DFT results

| Compound | Space group | Functional | Remark | Magnetic moment [μ_B/atom] |
|---|---|---|---|---|
| Zr3Ti2Ir3 | P63/mcm | r2SCAN | the magnetic order is undecided | 0.00 |
| Cs2NaVCl6 | Fm-3m | r2SCAN+rVV10 | the magnetic order is undecided | 0.20 |
| LiEuAlF6 | P21/c | r2SCAN | the magnetic order is undecided | 0.78 |
| Pt5SbTe3Se | R3m | r2SCAN | - | 0.00 |